Simulation summary

| Crystal | System | Method | Remark | Result |
|---|---|---|---|---|
| polar Pca2₁ phase of HfO₂ with 6.25 cat.% La and 6.25 cat.% Ta | (001)-oriented film at +2% biaxial strain, single Hf₂₈La₂Ta₂O₆₄ special quasirandom structure | LDA | not checked against measurements | direction-averaged clamped-strain static permittivity 25.4; out-of-plane static dielectric constant at fixed strain 24.6; mean electronic dielectric constant 5.22; low-frequency dielectric constant along [100], the long axis, at constant strain 22.0; static dielectric constant along b at fixed strain 29.6; static relative permittivity εr along the polar c-axis at constant strain 24.6 |
| t-HfO₂:La (P42/nmc) with 6.25% La on the cation sublattice and 1.56% charge-compensating V_O on the O sublattice | epitaxially strained to the (111) plane of the polar phase at +2% biaxial strain, in its own lowest-energy orientation, single Hf₃₀La₂O₆₃ SQS | r²SCAN | the same calculation in r2SCAN+rVV10 missed its lab check; the tetragonal cell is distorted, and is tetragonal only on average | direction-averaged clamped-strain static permittivity 29.1; strain-clamped static relative permittivity normal to the film, c axis at about 55° to the normal 24.5; minimum principal value of the static relative permittivity tensor at fixed strain 21.5; ε2^S (static, ε1^S ≤ ε2^S ≤ ε3^S, principal values) 28.6; maximum principal static dielectric constant, strain-clamped 37.2 |
| P42/nmc tetragonal ZrO₂ containing 12.5% gadolinium and 12.5% niobium on the metal sites | stress-free, Zr₂₄Gd₄Nb₄O₆₄ SQS supercell, one configuration | PBEsol | the same calculation in r2SCAN+rVV10 missed its lab check | direction-averaged clamped-strain static permittivity 38.4; minimum principal value of the static relative permittivity tensor at fixed strain 25.2; ε2^S (static, ε1^S ≤ ε2^S ≤ ε3^S, principal values) 43.6; maximum principal static dielectric constant, strain-clamped 46.5 |
| t-ZrO₂:Ba (P42/nmc) with 3.12% Ba on the cation sublattice and 1.56% charge-compensating V_O on the O sublattice | stress-free, Zr₃₁BaO₆₃ SQS supercell, one configuration | r²SCAN+rVV10 | this method missed its lab check; the cell is held, and may deform if free; linear only in small fields; functionals disagree widely | direction-averaged clamped-strain static permittivity 103.3; minimum principal value of the static relative permittivity tensor at fixed strain 21.1; ε2^S (static, ε1^S ≤ ε2^S ≤ ε3^S, principal values) 84.1; maximum principal static dielectric constant, strain-clamped 204.8 |
| rutile TiO2 with 2 Al for Ti and 1 O vacancy in 8 formula units | lowest arrangement found, (101) film at -2% biaxial strain, space group P1, the ideal rutile cell's axes, single domain at 0 K and fixed strain | LDA | the same calculation in r2SCAN+rVV10 missed its lab check; undoped rutile TiO2 comes out much too soft | average static permittivity ⟨εs⟩ 42.2; static out-of-plane permittivity 57.0; static dielectric constant along a 34.2; static dielectric tensor component εbb 33.2; static relative permittivity along the c axis 59.3 |
| monoclinic (P21/c) ZrO2 with Mg on 3.12% of the cation sites and Mo on 3.12% of the cation sites | stress-free, one quasi-random Zr30MgMoO64 cell | r²SCAN+rVV10 | - | direction-averaged clamped-strain static permittivity 20.5; minimum principal value of the static relative permittivity tensor at fixed strain 16.5; ε2^S (static, ε1^S ≤ ε2^S ≤ ε3^S, principal values) 21.5; maximum principal static dielectric constant, strain-clamped 23.3 |
| polar Pca2₁ phase of ZrO₂ with 3.12 cat.% Gd and 3.12 cat.% Nb | stress-free, Zr₃₀GdNbO₆₄ SQS supercell, one configuration | PBEsol | - | direction-averaged clamped-strain static permittivity 27.0; low-frequency dielectric constant along [100], the long axis, at constant strain 23.1; static dielectric constant along b at fixed strain 29.6; static relative permittivity εr along the polar c-axis at constant strain 28.2 |
| polar orthorhombic (Pca21) Hf₀.₅Zr₀.₅O₂ with Er on 6.25% of the cation sites and compensating vacancies on 1.56% of the O sites | (001)-oriented film at +2% biaxial strain, single Hf₁₅Zr₁₅Er₂O₆₃ special quasirandom structure | r²SCAN+rVV10 | not checked against measurements | direction-averaged clamped-strain static permittivity 25.0; out-of-plane static dielectric constant at fixed strain 26.3; mean electronic dielectric constant 4.82; low-frequency dielectric constant along [100], the long axis, at constant strain 21.1; static dielectric constant along b at fixed strain 27.8; static relative permittivity εr along the polar c-axis at constant strain 26.3 |
| rutile cell of 8 TiO₂ formula units in which 2 In and 1 W occupy Ti sites | most stable configuration found, fully relaxed cell, orthorhombic Imm2, parent rutile axes with a ≤ b, monodomain, constant strain, T = 0 K | LDA | the same calculation in r2SCAN+rVV10 missed its lab check; the cell is polar, so this may be a frozen ferroelectric's response; undoped rutile TiO2 comes out much too soft | average static permittivity ⟨εs⟩ 89.3; static dielectric constant along a 100; static dielectric tensor component εbb 100; static relative permittivity along the c axis 66.9 |
| polar orthorhombic (Pca21) ZrO2 with Ga on 6.25% of the cation sites and compensating vacancies on 1.56% of the O sites | (111) film at +1% biaxial strain, one quasi-random Zr30Ga2O63 cell | LDA | not checked against measurements | direction-averaged clamped-strain static permittivity 28.4; out-of-plane static dielectric constant at fixed strain 30.1; mean electronic dielectric constant 5.42; low-frequency dielectric constant along [100], the long axis, at constant strain 21.6; static dielectric constant along b at fixed strain 28.3; static relative permittivity εr along the polar c-axis at constant strain 35.2 |
| rutile-phase TiO₂ containing 1 Al in place of Ti and 1 F in place of O per 8 formula units | most stable configuration found, pseudomorphic (110) film on RuO₂, Cm symmetry, parent rutile axes a ≤ b, monodomain, 0 K, fixed strain | LDA | the same calculation in r2SCAN+rVV10 missed its lab check; the cell is polar, so this may be a frozen ferroelectric's response; undoped rutile TiO2 comes out much too soft | average static permittivity ⟨εs⟩ 126; static out-of-plane permittivity 145; static dielectric constant along a 111; static dielectric tensor component εbb 111; static relative permittivity along the c axis 157 |
| tetragonal (P42/nmc) Hf0.75Zr0.25O2 with La on 12.5% of the cation sites and compensating vacancies on 3.12% of the O sites | stress-free, one quasi-random Hf21Zr7La4O62 cell | r²SCAN | the same calculation in r2SCAN+rVV10 missed its lab check; the tetragonal cell is distorted, and is tetragonal only on average; nearer to cubic than to tetragonal | direction-averaged clamped-strain static permittivity 34.0; minimum principal value of the static relative permittivity tensor at fixed strain 29.1; ε2^S (static, ε1^S ≤ ε2^S ≤ ε3^S, principal values) 29.4; maximum principal static dielectric constant, strain-clamped 43.6 |
| polar Pca2₁ phase of ZrO₂ with 12.5 cat.% Y and 12.5 cat.% Nb | stress-free, Zr₂₄Y₄Nb₄O₆₄ SQS supercell, one configuration | LDA | - | direction-averaged clamped-strain static permittivity 26.4; low-frequency dielectric constant along [100], the long axis, at constant strain 22.7; static dielectric constant along b at fixed strain 28.8; static relative permittivity εr along the polar c-axis at constant strain 27.8 |
| t-ZrO₂:Gd (P42/nmc) with 6.25% Gd on the cation sublattice and 1.56% charge-compensating V_O on the O sublattice | epitaxially strained to the (111) plane of the polar phase at 0% biaxial strain, in its own lowest-energy orientation, single Zr₃₀Gd₂O₆₃ SQS | r²SCAN+rVV10 | this method missed its lab check | direction-averaged clamped-strain static permittivity 41.4; strain-clamped static relative permittivity normal to the film, c axis at about 55° to the normal 39.4; minimum principal value of the static relative permittivity tensor at fixed strain 20.8; ε2^S (static, ε1^S ≤ ε2^S ≤ ε3^S, principal values) 50.8; maximum principal static dielectric constant, strain-clamped 52.7 |
| tetragonal polymorph of ZrO₂ (P42/nmc) with 12.5% of its cations replaced by Ge so that one cation plane normal to the polar phase's a axis is filled before the adjacent one is started | unstrained Zr₂₈Ge₄O₆₄ supercell | HSE06 | the same calculation in r2SCAN+rVV10 missed its lab check; the tetragonal cell is distorted, and is tetragonal only on average | direction-averaged clamped-strain static permittivity 38.0; minimum principal value of the static relative permittivity tensor at fixed strain 21.1; ε2^S (static, ε1^S ≤ ε2^S ≤ ε3^S, principal values) 45.4; maximum principal static dielectric constant, strain-clamped 47.6 |
| monoclinic P21/c ZrO₂ co-doped with Mg (3.12%) and Ta (6.25%) on the cation sublattice | stress-free, Zr₂₉Ta₂MgO₆₄ SQS supercell, one configuration | r²SCAN+rVV10 | - | direction-averaged clamped-strain static permittivity 20.2; minimum principal value of the static relative permittivity tensor at fixed strain 16.4; ε2^S (static, ε1^S ≤ ε2^S ≤ ε3^S, principal values) 21.2; maximum principal static dielectric constant, strain-clamped 22.9 |